Calculated properties

HSE06 predicts that monoclinic SnZnCu₂SeTe₃ (space group #8) (remark: doubtful) has a calculated direct gap E_g,dir of 0.498 eV.

MS-PBEl gives monoclinic CaBa₂B₂S₆ (space group #12) a calculated direct gap E_g,dir of 2.627 eV.

MS-PBEl predicts that aragonite CaCO₃ has a calculated direct gap E_g,dir of 4.919 eV.

HSE06 predicts that orthorhombic intermetallic Sr₂Sn (space group #62) has a calculated direct gap E_g,dir of 0.601 eV.